r2SCAN+rVV10 predicts that a wurtzite AlN(0001) thin-film capacitor with its top and bottom Pt(111) electrodes shorted together (8 cation planes thick, fcc Pt strained to fit the film, abrupt single-domain model, with 1/3 N removed for each outermost cation at its top interface, polarized toward the top interface, at the interface that the polarization points away from) (remark: not checked against measurements; an electrode reconstructed) has a density of atomic contacts across the interface between film-side N and electrode-side Pt of 12.0 per nm², a d_min(N_film–Pt_electrode) of 2.17 Å, an average length of interfacial contacts between N atoms of the film and Pt atoms of the electrode of 2.18 Å, a density of atomic contacts across the interface between film-side Al and electrode-side Pt of 28.0 per nm², a d_min(Al_film–Pt_electrode) of 2.75 Å and an average length of interfacial contacts between Al atoms of the film and Pt atoms of the electrode of 2.99 Å.